According to HSE, Sn2Sc6N (No. 225) has a DOS near EF (about ±0.4 eV) of 0.808 states/eV per atom.

At the OFR2 level, Mo2Ta2W5 (No. 71) (remark: doubtful: it includes the strain energy of another functional's geometry) shows an E_form of -0.11 eV per atom.

According to MS-PBEl, V_{Se}^{0} (site 4 of 4) in TaZr2TiSe8 (No. 12) (24-atom cell, from the pure elements) (remark: doubtful: it includes the strain energy of another functional's geometry) has a defect formation energy of 3.03 eV.

According to HSE06+D3(BJ), Sb2Te2Se3 (No. 12) has an effective mass of electrons of 0.10 mₑ.

At the HSE level, Si_{C} in AuTi3C (No. 63) (1 in 6) shows a DOS near EF (about ±0.4 eV) of 0.502 states/eV per atom.

According to HSE, MgLaNO (Pca21) has a computed minimum direct band gap of 2.573 eV.

According to SG4, Nb_{Hf} in AlInTiHf (No. 99) (1 in 8) has a DOS near EF (about ±0.4 eV) of 0.740 states/eV per atom.

According to HSEsol, an atomically thin sheet of HgNO3I (No. 62) (1 layer) has an E_vac − E_CBM of 3.79 eV.

According to SevenNet-l3i5 (machine-learned potential), the (010) facet of Zn2Ba3P4 (No. 12) (6.5 Å film) has a surface energy γ of 0.49 J/m².

According to SevenNet-l3i5 (machine-learned potential), Sr2Si2S5O (I4/mmm) has a volume of 18.8 Å³ per atom.

At the r2SCAN+SOC level, AlGa8Sc2 (No. 123) shows a DOS near EF (about ±0.4 eV) of 0.334 states/eV per atom.

At the r²SCAN level, AlCuCoRu (No. 216) shows a computed energy band gap of 0.00 eV.

According to r²SCAN, SnGeSb3O10 (No. 5) has a crystal density of 6.270 g/cm3, an average nearest-neighbour interatomic distance of 1.980 Å, a lattice parameter a of 5.360 Å, a unit-cell edge length b of 14.21 Å, a lattice constant c of 5.009 Å and a conventional unit-cell parameter β of 95.94 °.

At the vdW-DF3-opt2 level, the (11-20) facet of Sc2BaS3 (No. 164) (9.5 Å film) shows a work function of 2.57 eV.

According to HISS, the (010) facet of AlCdCuTe3 (No. 8) (8.7 Å film) has a computed minimum direct band gap of 2.441 eV.

At the GGA-PBEsol level, Al2Pt3Ca (No. 191) (remark: doubtful) shows a DOS near EF (about ±0.4 eV) of 0.264 states/eV per atom.

According to DFT-LDA, a sheet of NbS2Br2 (C2/m) (1 layer) has an E_vac − E_VBM of 5.84 eV.

According to HSE, the (100) facet of sodium nickelate (NaNiO2) (No. 59) (8.4 Å film) (remark: doubtful) has an E_vac − E_CBM of 3.44 eV.

At the HSE12s level, Mo_{Hf} (site 3 of 5) in ZrHf5C3N3 (No. 156) (1 in 15) shows a DOS near EF (about ±0.4 eV) of 0.188 states/eV per atom.

According to HISS, the (111) facet of Sc6Mg2N (No. 225) (5.2 Å film) (remark: doubtful: it includes the strain energy of another functional's geometry) has a surface energy γ of 1.26 J/m².

According to AM05, Sn_{Sb} in ordered InP0.75Sb0.25 (No. 1) (1 in 4) (remark: doubtful) has a net spin magnetization integrated over the cell of 0.335 μB and a largest local spin magnetic moment μ_spin of 0.081 μB.

According to HSE, Sc3FeC4 (Immm) has a computed energy band gap of 0.00 eV. Experimentally, it has a band gap of 0 eV (a metal, no gap).

At the HSE level, the (110) facet of Al5Ni4Ru (No. 123) (8.3 Å film) shows a DOS near EF (about ±0.2 eV) of 0.424 states/eV per atom.

According to GGA-PBEsol, Na3Ba2CaSb2Bi (No. 38) has an E_form of -0.81 eV per atom.